{"formula": "crystalline Ga2O3", "sg": "C2/m", "case": "etch reaction 1/2 Ga2O3(s) + 3 HCl(g) + NMe3(g) → GaCl3(NMe3)(g) + 1.5 H2O(g)", "xc": "HSE06-D3(BJ)//r2SCAN+rVV10", "remark": "only r2SCAN+rVV10 has a lab check's verdict", "overall reaction energy per atom removed [eV]": -1.78}
{"formula": "crystalline AlF3", "sg": "R-3c", "case": "etch reaction AlF3(s) + 2 PEt3(g) → AlF3(PEt3)2(g)", "xc": "ωB97M-V//r2SCAN+rVV10", "remark": "only r2SCAN+rVV10 has a lab check's verdict", "overall reaction energy per atom removed [eV]": 0.98}
{"formula": "crystalline InF3", "sg": "R-3c", "case": "etch reaction InF3(s) + N2H4(g) → InF3(N2H4)(g)", "xc": "RPBE//r2SCAN+rVV10", "remark": "only r2SCAN+rVV10 has a lab check's verdict", "overall reaction energy per atom removed [eV]": 0.79}
{"formula": "crystalline PbF2", "sg": "Fm-3m", "case": "etch reaction PbF2(s) + pyridine(g) → PbF2(py)(g) (py = pyridine)", "xc": "RPBE//r2SCAN+rVV10", "remark": "only r2SCAN+rVV10 has a lab check's verdict", "overall reaction energy per atom removed [eV]": 0.81}
{"formula": "chlorinated (-111)-oriented slab of monoclinic HfO2 with 9.2 × 10¹⁴ chlorine atoms per cm²", "case": "reaction Hf* + 4 Cl* + 2 SMe2(g) → Hf vacancy + HfCl4(SMe2)2(g) at a top Hf atom (originally bonded to 4 O and 3 Cl), 1.31 nm² cell", "xc": "ωB97M-V//r2SCAN+rVV10", "remark": "not checked against measurements; includes the strain of a crowded layer; may include a rearrangement of the surface", "overall reaction energy per atom removed [eV]": 0.08}
{"formula": "fluorinated anatase TiO2 (101) slab with 10.3 F atoms per square nanometre", "case": "reaction Ti* + 4 F* + SiI4(g) → Ti vacancy + TiF3I(g) + SiFI3(g) at a top Ti atom (originally bonded to 4 O and 2 F), 1.16 nm² cell", "xc": "RPBE//r2SCAN+rVV10", "remark": "r2SCAN+rVV10 missed its lab check on which materials etch", "overall reaction energy per atom removed [eV]": 1.03}
{"formula": "(111) BaF2 surface", "case": "reaction Ba* + 2 F* + 2 HCl(g) → Ba vacancy + BaCl2(g) + 2 HF(g) at a top Ba atom (originally bonded to 7 F), 1.48 nm² cell", "xc": "rev-vdW-DF2//r2SCAN+rVV10", "remark": "r2SCAN+rVV10 missed its lab check on which materials etch", "overall reaction energy per atom removed [eV]": 5.19}
{"formula": "HfO2(-111) (monoclinic, fluorinated surface, 18.3 F/nm²)", "case": "reaction Hf* + 4 F* + 2 Htfac(g) → Hf vacancy + HfF2(tfac)2(g) + 2 HF(g) (tfac = trifluoroacetylacetonate) at a top Hf atom (originally bonded to 6 F; already out on the surface, 6.3 Å from its lattice site), in a rebuilt form of the surface, 1.31 nm² cell", "xc": "ωB97M-V//r2SCAN+rVV10", "remark": "r2SCAN+rVV10 missed its lab check on which materials etch; the surface has many rebuilt forms, and lower ones may exist; the surface is metastable, as it has a lower form", "overall reaction energy per atom removed [eV]": 1.87}
{"formula": "GaF3(01-12) plus one GaF3 unit", "case": "reaction Ga* + 3 F* + NH3(g) → GaF3(NH3)(g) at the added Ga atom (originally bonded to 6 F), 2.01 nm² cell", "xc": "HSE06-D3(BJ)//r2SCAN+rVV10", "remark": "not checked against measurements", "overall reaction energy per atom removed [eV]": 0.83}
{"formula": "fluorinated rutile SnO2(110) (9.3 F/nm²)", "case": "reaction Sn* + 4 F* + 3 CH3SH(g) → Sn vacancy + SnF(SCH3)3(g) + 3 HF(g) at a top Sn atom (originally bonded to 5 O and 1 F), 1.29 nm² cell", "xc": "HSE06-D3(BJ)//r2SCAN+rVV10", "remark": "r2SCAN+rVV10 missed its lab check on which materials etch; sensitive to the slab's thickness", "overall reaction energy per atom removed [eV]": 4.81}
{"formula": "α-PdCl2, (110) surface", "case": "reaction Pd* + 2 Cl* + H2(g) → Pd vacancy + PdHCl(g) + HCl(g) at a top Pd atom (originally bonded to 4 Cl), 1.55 nm² cell", "xc": "RPBE//r2SCAN+rVV10", "remark": "r2SCAN+rVV10 missed its lab check on which materials etch", "overall reaction energy per atom removed [eV]": 2.38}
{"formula": "(111) CdF2 surface", "case": "reaction Cd* + 2 F* + 2 SiCl4(g) → Cd vacancy + CdCl2(g) + 2 SiFCl3(g) at a top Cd atom (originally bonded to 7 F), 1.50 nm² cell", "xc": "r2SCAN+rVV10", "remark": "this method missed its lab check on which materials etch", "overall reaction energy per atom removed [eV]": 2.04}
{"formula": "pristine MgO(100) surface", "case": "reaction Mg* + 2 HCl(g) + 2 CH3CN(g) → Mg vacancy holding 2 H + MgCl2(CH3CN)2(g) at a top Mg atom (originally bonded to 5 O), 1.41 nm² cell", "xc": "rev-vdW-DF2//r2SCAN+rVV10", "remark": "not checked against measurements", "overall reaction energy per atom removed [eV]": -0.75}
{"formula": "bare α-Al2O3(0001)", "case": "reaction Al* + 3 HCl(g) + DME(g) → Al vacancy holding 3 H + AlCl3(DME)(g) (DME = 1,2-dimethoxyethane) at a top Al atom (originally bonded to 3 O), 1.37 nm² cell", "xc": "HSE06-D3(BJ)//r2SCAN+rVV10", "remark": "not checked against measurements", "overall reaction energy per atom removed [eV]": -2.60}
{"formula": "glassy HfF4", "case": "reaction Hf* + 4 F* + 4 Zn(C2H5)2(g) → Hf vacancy + Hf(C2H5)4(g) + 4 ZnF(C2H5)(g) at a top Hf atom (originally bonded to 6 F), 1.39 nm² cell", "xc": "RPBE//r2SCAN+rVV10", "remark": "r2SCAN+rVV10 missed its lab check on which materials etch; one site of one small amorphous model", "overall reaction energy per atom removed [eV]": 5.72}
{"formula": "(100) LiF surface", "case": "reaction Li* + F* + 2 THF(g) → Li vacancy + LiF(THF)2(g) at a top Li atom (originally bonded to 5 F), 1.18 nm² cell", "xc": "r2SCAN+rVV10", "remark": "not checked against measurements", "overall reaction energy per atom removed [eV]": 2.51}
{"formula": "FeF3(01-12), fivefold site", "case": "reaction Fe* + 3 F* + 2 CH4(g) → Fe vacancy + FeF(CH3)2(g) + 2 HF(g) at a top Fe atom (originally bonded to 5 F), 1.33 nm² cell", "xc": "rev-vdW-DF2//r2SCAN+rVV10", "remark": "r2SCAN+rVV10 missed its lab check on which materials etch", "overall reaction energy per atom removed [eV]": 6.06}
{"formula": "CoCl2(10-14) plus one CoCl2 unit", "case": "reaction Co* + 2 Cl* + NH3(g) → CoCl2(NH3)(g) at the added Co atom (originally bonded to 4 Cl), 1.49 nm² cell", "xc": "HSE06-D3(BJ)//r2SCAN+rVV10", "remark": "not checked against measurements", "overall reaction energy per atom removed [eV]": 0.22}
{"formula": "ScF3(100), fivefold site", "case": "reaction Sc* + 3 F* + Hdmae(g) → Sc vacancy + ScF2(dmae)(g) + HF(g) (dmae = 2-dimethylaminoethoxide) at a top Sc atom (originally bonded to 5 F), 1.62 nm² cell", "xc": "r2SCAN+rVV10", "remark": "this method missed its lab check on which materials etch; includes a rearrangement of the surface; the vacancy's form may be peculiar to r2SCAN+rVV10", "overall reaction energy per atom removed [eV]": 4.91}
{"formula": "crystalline SrF2", "sg": "Fm-3m", "case": "etch reaction SrF2(s) + HBr(g) → SrFBr(g) + HF(g)", "xc": "rev-vdW-DF2//r2SCAN+rVV10", "remark": "only r2SCAN+rVV10 has a lab check's verdict", "overall reaction energy per atom removed [eV]": 3.86}
{"formula": "CrF3(01-12), fivefold site", "case": "reaction Cr* + 3 F* + H(Me2amd)(g) → Cr vacancy + CrF2(Me2amd)(g) + HF(g) (Me2amd = N,N'-dimethylacetamidinate) at a top Cr atom (originally bonded to 5 F), 1.27 nm² cell", "xc": "r2SCAN+rVV10", "remark": "this method missed its lab check on which materials etch; includes a rearrangement of the surface", "overall reaction energy per atom removed [eV]": 5.91}
{"formula": "(10-10) LaCl3 surface", "case": "reaction La* + 3 Cl* + 3 iPrOH(g) → La vacancy + La(OiPr)3(g) + 3 HCl(g) at a top La atom (originally bonded to 8 Cl), 1.96 nm² cell", "xc": "HSE06-D3(BJ)//r2SCAN+rVV10", "remark": "r2SCAN+rVV10 missed its lab check on which materials etch", "overall reaction energy per atom removed [eV]": 6.91}
{"formula": "bulk MnCl2", "sg": "R-3m", "case": "etch reaction MnCl2(s) + CH3SH(g) → MnCl(SCH3)(g) + HCl(g)", "xc": "ωB97M-V//r2SCAN+rVV10", "remark": "only r2SCAN+rVV10 has a lab check's verdict", "overall reaction energy per atom removed [eV]": 3.24}
{"formula": "pristine CoO(100) surface", "case": "reaction Co* + 2 HCl(g) + pyridine(g) → Co vacancy holding 2 H + CoCl2(py)(g) (py = pyridine) at a top Co atom (originally bonded to 5 O), 1.42 nm² cell", "xc": "RPBE//r2SCAN+rVV10", "remark": "not checked against measurements; a structure isn't fully relaxed", "overall reaction energy per atom removed [eV]": -1.65}
{"formula": "(001) SnF4 surface", "case": "reaction Sn* + 4 F* + 2 H2O(g) → Sn vacancy + SnF2(OH)2(g) + 2 HF(g) at a top Sn atom (originally bonded to 6 F), 1.65 nm² cell", "xc": "rev-vdW-DF2//r2SCAN+rVV10", "remark": "r2SCAN+rVV10 missed its lab check on which materials etch", "overall reaction energy per atom removed [eV]": 3.69}
{"formula": "(110) CuCl surface", "case": "reaction Cu* + Cl* + NH3(g) → Cu vacancy + CuCl(NH3)(g) at a top Cu atom (originally bonded to 3 Cl), 1.60 nm² cell", "xc": "HSE06-D3(BJ)//r2SCAN+rVV10", "remark": "not checked against measurements; the whole slab distorted, so it may not be the real surface", "overall reaction energy per atom removed [eV]": 1.08}
{"formula": "β-ZrF4(100) with one added ZrF4 unit", "case": "reaction Zr* + 4 F* + 4 HI(g) → ZrI4(g) + 4 HF(g) at the added Zr atom (originally bonded to 6 F), 1.54 nm² cell", "xc": "RPBE//r2SCAN+rVV10", "remark": "r2SCAN+rVV10 missed its lab check on which materials etch", "overall reaction energy per atom removed [eV]": 1.19}
{"formula": "crystalline MgF2", "sg": "P42/mnm", "case": "etch reaction MgF2(s) + CH3SH(g) → MgF(SCH3)(g) + HF(g)", "xc": "r2SCAN+rVV10", "overall reaction energy per atom removed [eV]": 5.08}
{"formula": "crystalline ZnF2", "sg": "P42/mnm", "case": "etch reaction ZnF2(s) + CF3COOH(g) → ZnF(CF3COO)(g) + HF(g)", "xc": "HSE06-D3(BJ)//r2SCAN+rVV10", "remark": "only r2SCAN+rVV10 has a lab check's verdict", "overall reaction energy per atom removed [eV]": 2.44}
{"formula": "pristine NiO(100) surface", "case": "reaction Ni* + 2 HCl(g) + TMEDA(g) → Ni vacancy holding 2 H + NiCl2(TMEDA)(g) (TMEDA = tetramethylethylenediamine) at a top Ni atom (originally bonded to 5 O), 1.38 nm² cell", "xc": "rev-vdW-DF2//r2SCAN+rVV10", "remark": "not checked against measurements; its electronic state is in doubt", "overall reaction energy per atom removed [eV]": -1.79}
{"formula": "(100) surface of δ-ZnCl2", "case": "reaction Zn* + 2 Cl* + 2 H(Me2amd)(g) → Zn vacancy + Zn(Me2amd)2(g) + 2 HCl(g) (Me2amd = N,N'-dimethylacetamidinate) at a top Zn atom (originally bonded to 4 Cl), 1.82 nm² cell", "xc": "RPBE//r2SCAN+rVV10", "remark": "r2SCAN+rVV10 missed its lab check on which materials etch", "overall reaction energy per atom removed [eV]": 2.72}
{"formula": "glassy HfOF2", "case": "reaction Hf* + 4 F* + SiH4(g) → Hf vacancy + HfHF3(g) + SiH3F(g) at a top Hf atom (originally bonded to 6 F), 1.39 nm² cell", "xc": "r2SCAN+rVV10", "remark": "this method missed its lab check on which materials etch; one site of one small amorphous model", "overall reaction energy per atom removed [eV]": 3.95}